Computed values

At the one-shot HSE06 on r2SCAN+rVV10 orbitals and geometries level, a free-standing (111) film of 6 cation layers cut from cubic (fluorite, Fm-3m) CeO2 (1×2 cell, bare, doped with 2 Gd for Ce and 1 O vacancy per 102 Å² cell, dopants in the second cation layer) (remark: the same calculation in r2SCAN+rVV10 missed its lab check) shows a dopant segregation energy ΔE_seg from the slab centre (negative when favoured) of -0.236 eV per Gd.